First-principles data

1. cubic indium oxide, Zn_In-Fᵢ associate, charge -1, spin 1/2, on the In site with 6 O at a mean 2.18 Å, about C1 symmetry, nucleus: In with 1 F at 2.15 Å and 6 O at 2.15 to 2.28 Å, 2.2 Å from the atom with the most spin: r²SCAN on HSE06 geometries CQ(¹¹⁵In) -95.3 MHz, atomic spin population (Voronoi partitioning) -0.004 electrons
2. monoclinic hafnium oxide (P2₁/c), In_Hf-In_Hf associate, charge -1, spin 1/2, about C1 symmetry, nucleus: In with 7 O at 2.11 to 2.31 Å, part of the defect, 2.19 Å from the atom with the most spin, mean of 2 alike: r²SCAN on HSE06 geometries (remark: this charge is never the stable one) CQ(¹¹⁵In) 93.5 MHz, atomic spin population (Voronoi partitioning) -0.004 electrons